Computed values

r2SCAN run on tungsten incorporated on the ruthenium sublattice at the Σ5 (310) symmetric tilt grain boundary about [001] in CsCl-type RuAl, segregant areal density 1.18 nm^-2 (remark: not checked against measurements) finished: segregation energy at the most favourable site relative to the corresponding bulk RuAl site, negative if bound = -1.18 eV
HISS run on an O vacancy in amorphous InGaZnO4 of low density (4.75 g/cm³), 168-atom sample no. 2, Fermi level at the conduction band minimum, against ½O2 (remark: a learned potential made the glass; not checked against measurements) finished: formation energy of the energetically most favourable site, charge +2 = 4.18 eV, formation energy of the energetically most favourable site, charge 0 = 2.87 eV
PBEsol + Boltzmann transport run on hcp Ru(10-11) with a flat, clean surface, cut with its top layer 0.34 Å above the next, 105 Å² surface cell (remark: the same calculation in r2SCAN missed its lab check) finished: diffusivity of surface scattering, 1 - p (0 if perfectly specular) = 0.519, resistivity size-effect coefficient per surface, Δρ × t, thick-film limit, average over current directions = 4.70 μΩ cm nm, resistivity size-effect coefficient per surface, Δρ × t, thick-film limit, transport along [1-210] = 3.98 μΩ cm nm, resistivity size-effect coefficient per surface, Δρ × t, thick-film limit, transport along [10-1-2] = 5.41 μΩ cm nm, degree of diffuse electron scattering 1 - p without relaxation (0 when purely specular) = 0.524, thickness-normalized surface resistivity contribution, Δρ·t per surface, thick film, hypothetical perfectly diffuse surface = 9.05 μΩ cm nm
optB88-vdW//rev-vdW-DF2 run on surface reaction SiH3N(C(CH3)(NCH(CH3)2))(CH(CH3)2)(ads) → SiH2N(C(CH3)(NCH(CH3)2))(CH(CH3)2)(ads) + H(ads) on CoSi2(111) (Si termination) (remark: not checked against measurements) finished: reaction energy for separately adsorbed reactants and products = -1.31 eV
r²SCAN-D4//ωB97X-D3(BJ) run on electron-impact dissociative attachment of GeF4 gas forming GeF3 and F⁻ (remark: not checked against measurements) finished: thermodynamic energy threshold E_thr at 0 K = 1.88 eV
DLPNO-CCSD(T)/CBS//B3LYP-D4 plus ωB97M-V/SMD solvation run on the aqueous cleavage of the B-F bond of [B(OH)3-F]⁻ by water (helped by HF), 3 further explicit waters, etchant at 1 mol/L, a second alternative to the lowest path found, dissociative path (remark: this method missed its lab check) finished: activation free energy at 25 °C (largest rise from the reactants or any earlier minimum) = 47.1 kJ mol⁻¹
transition-state theory on r²SCAN+rVV10 run on a-HfO2 with a surface OH coverage of 6.7 per nm², reaction [C6H13S]* + Hf(NMe2)4 → NMe2* + [C6H13S]Hf(NMe2)3 (Hf(NMe2)4 = tetrakis(dimethylamido)hafnium) at a full inhibitor layer of hexanethiol (bound by HexSH + OH* → C6H13S* + H2O; 4.2 per nm²), less one molecule per cell,, at a gas pressure of 10 Pa, in a 1.19 nm² simulation cell (remark: not checked against measurements; from a constrained structure, not a true saddle; one patch of a glass that a learned potential made; the constraint may raise the top; with estimated vibrations) finished: Arrhenius activation energy at 250 °C, relative to the adsorbed state = 1.08 eV, log10 of the first-order pre-exponential factor for reaction of the adsorbed species in s⁻¹ at 250 °C = 9.6, log10 of the rate constant from the adsorbed state in s⁻¹ at 250 °C = -0.8, base-10 logarithm of the reactive sticking coefficient, 250 °C = -13.5
transition-state theory on optB88-vdW//r²SCAN+rVV10 run on a-SiO2 with a surface OH coverage of 4.1 per nm², reaction O-[C4H12NSi]* + MoOF4 → O-MoOF3* + [C4H12NSi]F at a full inhibitor layer of bis(dimethylamino)dimethylsilane (bound by SiMe2(NMe2)2 + H* → SiC4H12N* + C2H7N; 2.1 per nm²), at a gas pressure of 10 Pa, in a 1.45 nm² simulation cell (remark: not checked against measurements; one patch of a glass that a learned potential made; the slab has a lower form; with estimated vibrations) finished: log10 of net reaction events per site per second at 250 °C, disregarding competing reactions = -10.0, log10 of net reaction events per site per second at 400 °C, disregarding competing reactions = -8.0, log10 of net reaction events per site per second at 550 °C, disregarding competing reactions = -6.7
rev-vdW-DF2//r²SCAN+rVV10 run on H-passivated 4H-SiC(0001) with one H atom per top-layer Si, reaction Si-H* + aniline → Si-NHPh* + H2, 0.98 nm² supercell (remark: r2SCAN+rVV10 missed its lab check on barriers; on the hexagonally stacked one of this polytype's two terraces) finished: activation energy Ea referenced to the adsorbed state = 2.02 eV, ΔETS (vs. separated reactants) = 1.59 eV
RPBE//r²SCAN+rVV10 run on clean Ge(100)-p(2×2) with asymmetric dimers, etch step SF4(g) → F (on 1 Ge) + SF3 (on 1 Ge) (SF4 breaking its S-F bond), 1.28 nm² surface cell (remark: not checked against measurements) finished: energy change on adsorption of the intact reactant (negative if bound) = 0.18 eV, energy change on forming the product from the separated reactants = -1.98 eV
B2GP-PLYP-D3(BJ)//ωB97X-D3(BJ) run on gas-phase dissociative ionization e⁻ + WEtCl5 → WEtCl4⁺ + Cl + 2 e⁻ (remark: not checked against measurements) finished: thermodynamic energy threshold E_thr at 0 K = 9.98 eV
RPBE//rev-vdW-DF2 run on breakdown of Ti(C6H6)(NH3) already adsorbed on N/Ti-terminated TiN(100) into Ti(C6H6)* and NH3* (remark: this method puts whole depositions too far uphill) finished: reaction energy for separately adsorbed reactants and products = -0.18 eV
PBEsol run on monoclinic (P21/c) HfO2 with Ta on 6.25% of cation sites and N on 3.12% of anion sites, zero pressure, one Hf30Ta2O62N2 SQS (remark: not checked against measurements) finished: shortest axis of the pseudocubic unit cell = 5.090 angstrom, intermediate pseudo-cubic cell parameter = 5.164 angstrom, maximum pseudocubic lattice parameter = 5.273 angstrom
r²SCAN+rVV10//rev-vdW-DF2 run on the reaction TiCpCl3* → TiCpCl2* + Cl* on Al-terminated γ-TiAl(110) (remark: the same calculation in rev-vdW-DF2 missed its lab check; the energy of spin polarization is rev-vdW-DF2's; only an estimate, as no saddle converged; the slab's lower magnetic state isn't used) finished: forward activation barrier from the adsorbed reactant = 0.18 eV, transition-state energy referenced to the vapor-phase reactant = -0.72 eV
RPBE//rev-vdW-DF2 run on CC(C)O(ads) on Mo(111) (remark: the same calculation in rev-vdW-DF2 missed its lab check) finished: formation energy referenced to gas-phase CH4, H2O and H2 = 4.58 eV
r²SCAN+rVV10 run on a free-standing (001) film of 6 cation layers cut from θ (C2/m) Al2O3, indexed on a 11.8 × 2.9 × 5.6 Å cell, 2×1 cell, with 2 H2O taken up on each face per 34 Å² cell (remark: not checked against measurements; sensitive to the arrangement of H) finished: absolute electrostatic potential energy difference between the vacuum regions on either side of the slab = 0.00 eV, change in ionization potential relative to the bare film (from the bulk VBM, averaged over both surfaces) = -1.21 eV
PBEsol run on one Cu adatom at the triangular-microfaceted B step of the Al(111) surface (remark: the same calculation in r2SCAN+rVV10 missed its lab check on barriers) finished: activation energy for adatom hopping on the upper terrace = 0.028 eV, barrier to adatom hopping along the ascending step edge, on the lower terrace side = 0.454 eV, interlayer hopping barrier Ea, upper step edge → lower terrace = 0.382 eV, step-edge (Ehrlich–Schwoebel) barrier for interlayer hopping, descent saddle minus terrace saddle = 0.332 eV, Eex for descent of the step (from the upper edge) = 0.007 eV, Ehrlich–Schwöbel barrier via atomic exchange (saddle-point energy at the step minus that on the terrace) = -0.043 eV
HSE06 run on an O vacancy with added 2 H near the interface of amorphous HfO2 on amorphous InGa3Zn2O8, 2.5 Å into the amorphous InGa3Zn2O8 from interface 1 (remark: one site in one model; includes a wider rearrangement of the stack; a lower structure may be missing; not checked against measurements) finished: Eb relative to 2 free H atoms (positive if bound), at fixed charge q = +2 = 5.85 eV
ωB97M-V//PBE0-D3(BJ) run on the gas-phase reaction MoCpMe(CO)3 + SiH4 → MoCpH(CO)3 + SiH3Me (remark: not checked against measurements; oxidative addition wasn't searched) finished: enthalpy of activation at 298 K (one step, relative to separated reactants) = 198.5 kJ mol⁻¹, Gibbs free energy of activation at 298 K and 1 bar (one step, relative to separated reactants) = 242 kJ mol⁻¹, Gibbs free energy of activation at 500 K and 1 bar (one step, relative to separated reactants) = 273 kJ mol⁻¹, Gibbs free energy of activation at 700 K and 1 bar (one step, relative to separated reactants) = 304 kJ mol⁻¹
PBEsol on HSE06 geometries run on Si-I, Pt_Si–H_i, charge 0, spin 1/2, about Cs symmetry, nucleus: Pt with 1 H at 1.62 Å and 4 Si at 2.37 to 2.38 Å, part of the defect and with the most spin (remark: transition-metal guests' couplings missed their lab check; the orbital term is left out, and may be large) finished: axial hyperfine parameter b for platinum-195 (defined by A∥ = a + 2b) = 202 MHz
PBE0-D3(BJ)//ωB97X-D3(BJ) run on gas-phase dissociation SiF3(OEt) → SiF2(OEt) + F (remark: not checked against measurements) finished: bond dissociation energy (BDE) at 0 K = 6.76 eV
ωB97M-V/SMD//B3LYP-D4 run on aqueous cleavage of the Si-C bond of SiF-CH2 at a corner of the cage Si4(CH2)6, whose other corners bear H (a cluster model of SiC) by HF2⁻, 3 extra explicit H2O, [etchant] = 1 M, associative pathway (remark: this method missed its lab check) finished: activation free energy at 25 °C (largest rise from the reactants or any earlier minimum) = 159.0 kJ mol⁻¹, base-10 logarithm of the per-bond Eyring rate in s⁻¹ at 25 °C and an etchant concentration of 1 mol L⁻¹ = -15.1, decimal logarithm of the second-order Eyring rate coefficient per bond in dm³ mol⁻¹ s⁻¹ at 25 °C and infinite dilution = -15.1
HSE06 run on N_O in an amorphous-ZrO2 stack with TiN(001) electrodes on both sides, 2.1 Å from the outermost atomic plane of the electrode at interface 1, coordinated by 1 Ti and 3 Zr, 8.6×10¹³ cm⁻² (remark: one site in one model; includes another atom's leaving its site) finished: electrons donated by the defect to the electrode (Bader) = 0.36, Bader effective charge of the N atom (negative = electrons gained) = -1.73 e
r2SCAN run on In-Ga-Zn oxide (amorphous, 5:1:6 metal atomic ratio), O atom (bonded to 1 In and 3 Zn; 2.92 Å from the defect) at an O vacancy holding one H (charge +1; as H on metal; the missing O was bonded to 1 In, 1 Ga and 2 Zn; nearest metals Zn at 1.9 Å, In at 2.0 Å, Ga at 2.9 Å, Zn at 3.5 Å and Zn at 3.6 Å) (remark: such values missed their lab check; a learned potential made the glass; includes a lasting rearrangement of the glass; the sign means little, as η is near 1) finished: C_Q(¹⁷O) = -0.66 MHz, asymmetry parameter of the nuclear quadrupole interaction = 0.99
r2SCAN run on wurtzite GaN alloyed with Sc at 50% of the cation sites, film orientation (0001), +1% biaxial strain, single quasi-random Ga24Sc24N48 supercell, mono-domain (remark: not checked against measurements) finished: C11 = 259 GPa, C12 = 143 GPa, C13 = 125 GPa, C33 = 136 GPa, C44 = 89 GPa
rev-vdW-DF2 run on solid Nb(C2H6Se)Cl5 (C2H6Se has SMILES C[Se]C), molecular crystal, space group Cmc21, 2 formula units per primitive cell finished: calculated density = 2.442 g/cc, shortest of the three unit-cell edge lengths = 8.063 angstrom, second-smallest lattice parameter, median(a, b, c) = 10.783 angstrom, greatest of the three unit-cell edge lengths = 11.862 angstrom, lowest zone-centre optical phonon wavenumber = 10 1/cm
HSE06 on r²SCAN+rVV10 geometries run on rs-Al0.83Sc0.17N with 2.08 cation% In, zero pressure, one Al39Sc8InN48 SQS (remark: not checked against measurements) finished: valence-band maximum relative to that of the wurtzite phase, aligned at the anions = 1.06 eV, LUMO level relative to the wurtzite phase's LUMO, aligned at the anions = -0.53 eV
rev-vdW-DF2//r²SCAN+rVV10 run on bare Cu(111) surface, reaction Ru(EtCp)2 → C14H17Ru* + H* (by C-H scission; Ru(EtCp)2 = bis(ethylcyclopentadienyl)ruthenium) at a full inhibitor layer of pivalic acid (bound by tBuCOOH → C5H9O2* + ½ H2; 3.4 per nm²), less one molecule per cell,, 1.48 nm² supercell (remark: not checked against measurements; the inhibitors move aside, over an unknown barrier) finished: ΔETS (vs. separated reactants) = 0.83 eV, activation energy Ea referenced to the adsorbed state = 1.21 eV, ETS(inhibited) − ETS(uninhibited), each at its best site = 0.49 eV, E(adsorbed products) − E(separated reactants) = 0.13 eV
r²SCAN+rVV10 run on a free-standing (100) film of 8 cation layers cut from rock salt (Fm-3m) MgO, 2×2 cell, with 1 H2O taken up on each face per 35 Å² cell (remark: the same calculation in HSE06 missed its lab check; sensitive to the arrangement of H; the k-mesh can miss a band edge) finished: mean bulk-based ionization potential (IP) of the top and bottom surfaces = 5.55 eV
ωB97M-V/SMD//B3LYP-D4 run on the aqueous oxidation of the Ge-Si bond of GeH(SiH3)(OH)-SiH3 (a cluster model of SiGe) by HO2⁻, 3 further explicit waters, etchant at 1 mol/L, multistep oxidation (remark: this method missed its lab check; ωB97M-V's barriers for Ge and SiGe are far above those from measured etch rates) finished: gas-phase electronic component of the free-energy barrier at 25 °C = -128.3 kJ mol⁻¹, ΔΔG‡_solv (continuum model, 25 °C) = 101.3 kJ mol⁻¹, ZPE correction to the activation free energy at 25 °C = 7.1 kJ mol⁻¹, thermal enthalpy component of the free energy barrier at 25 °C = -0.7 kJ mol⁻¹, activation entropy term −TΔS‡ at 25 °C = 54.6 kJ mol⁻¹
transition-state theory on CCSD(T)//PBE0-D3(BJ) run on gas-phase reaction In(OEt)3 + H2S → In(OEt)2(SH) + EtOH (remark: not checked against measurements; the reactants first form a complex; the barrier from the reactants' complex may be much higher) finished: decadic logarithm of the rate per molecule (s⁻¹) at T = 200 °C with 100 Pa of the co-reactant = 6.0, decadic logarithm of the rate per molecule (s⁻¹) at T = 300 °C with 100 Pa of the co-reactant = 5.2, decadic logarithm of the rate per molecule (s⁻¹) at T = 400 °C with 100 Pa of the co-reactant = 4.7
r²SCAN+rVV10 run on polar orthorhombic (Pca21) Hf0.5Zr0.5O2 with S on 6.25% of the anion sites, zero pressure, one Hf16Zr16O60S4 SQS finished: mean static dielectric constant at fixed strain = 25.6, static relative permittivity εr along the long axis a at constant strain = 22.0, κ along b (static, fixed strain) = 25.0, static k value along the polar c axis at fixed strain = 29.8